DFT results

DFT-r2SCAN gives an O atom (bonded to 1 In, 2 Ga and 1 Zn; 3.39 Å from the defect) at an O vacancy (charge 0; the missing O was bonded to 1 In and 3 Ga; nearest metals Ga at 1.8 Å, Ga at 2.3 Å, Ga at 2.3 Å, In at 2.4 Å and Ga at 3.6 Å) in amorphous InGaZnO4 (remark: not checked against measurements; a learned potential made the glass; it may ionize in a larger cell; with the core hole its sign may differ) an initial-state O 1s binding-energy shift (relative to its element's mean in the defect-free film) of 0.54 eV and an initial-state O 1s binding-energy shift (relative to the same atom without the defect) of 0.06 eV. harmonic transition-state theory on optB88-vdW//rev-vdW-DF2 predicts that CH$_{2}$CH* dissociation to CH$_{2}$C* and H* on NiSi(010) with mixed Ni/Si termination (indexed with b < a < c) (remark: the same calculation in rev-vdW-DF2 missed its lab check on barriers; the barrier may be too low, as DFT didn't follow the whole path) has a log10 of the forward rate constant in s⁻¹ (200 °C) of 3.2, a log10 of the forward rate constant in s⁻¹ (300 °C) of 4.9, a log10 of the forward rate constant in s⁻¹ (400 °C) of 6.1 and a log10 of the backward rate constant in s⁻¹ (300 °C, per site at unit coverages) of 3.3. DFT-r2SCAN gives tetragonal Hf$_{0.5}$Zr$_{0.5}$O$_{2}$ in P42/nmc with W at 6.25% of the cation sites and cation vacancies at 3.12% of the cation sites for charge neutrality (zero stress, one Zr$_{15}$Hf$_{14}$W$_{2}$O$_{64}$ special quasirandom structure (SQS)) (remark: the same calculation in r2SCAN+rVV10 missed its lab check; the tetragonal cell is distorted, and is tetragonal only on average) a mean static permittivity (at fixed strain) of 44.9, a lowest principal static permittivity (at fixed strain) of 24.8, a middle principal static permittivity (at fixed strain) of 38.8 and a highest principal static permittivity (at fixed strain) of 71.1. ωB97M-V//PBE0-D3(BJ) gives the gas-phase reaction [TaMe5]2 → 2 TaMe5 (remark: not checked against measurements; the dimer is a loose pair) a dissociation enthalpy at 298 K of 13.0 kJ/mol, a Gibbs energy of reaction at 298 K and 1 bar of -28 kJ/mol, a Gibbs energy of reaction at 500 K and 1 bar of -60 kJ/mol and a Gibbs energy of reaction at 700 K and 1 bar of -93 kJ/mol. HSE06 at r2SCAN's lattice predicts that a lattice vacancy complexed with hydrogen at an interstitial site (V$_{\mathrm{Si}}$–H$_{\mathrm{i}}$) in diamond cubic silicon in Fd$\bar{3}$m (charge -1, C3v symmetry, local vibrational mode: the highest of 2, mainly a stretch of Si-H) (remark: the ground state's spin is unsure) has a harmonic wavenumber (64-site cell, one k-point) of 2094 cm-1. transition-state theory on ωB97M-V//r2SCAN+rVV10 predicts that the reaction O-H* + Hf(NMe2)4 → O-Hf(NMe2)3* + HNMe2 (Hf(NMe2)4 = tetrakis(dimethylamido)hafnium) at a full inhibitor layer of butanethiol (bound by BuSH + OH* → C4H9S* + H2O; 3.3 per nm²) on amorphous HfO$_{2}$ film surface with an areal OH density of 6.7/nm² (supercell area 1.19 nm², p$_{gas}$ = 10 Pa) (remark: not checked against measurements; no saddle was found; one patch of a glass that a learned potential made; the products lie above the transition state; with estimated vibrations) has a log10 of the reaction probability per collision (250 °C) of -2.9. ωB97M-V//ωB97X-D3(BJ) gives the gas-phase dissociation InMe(nPr)⁻ → In(nPr) + CH3⁻ (remark: not checked against measurements) a dissociation energy at 0 K of 2.37 eV. optB88-vdW//r2SCAN+rVV10 predicts that H2O adsorbed on a full inhibitor layer of (dimethylamino)trimethylsilane (bound by SiMe3(NMe2) + H* → SiC3H9* + C2H7N; 3.4 per nm²) on amorphous TiO$_{2}$ film surface with an areal OH density of 4.1/nm² (lateral cell area: 1.46 nm²) (remark: r2SCAN+rVV10 missed its lab check on layers' densities and losses; one patch of a glass that a learned potential made) has a molecular adsorption energy (negative if bound) of -0.45 eV.